Computed values

With r²SCAN, we obtain for Ba₃Zn₂P₄ in C2/m a volume of 25.9 Å³/atom.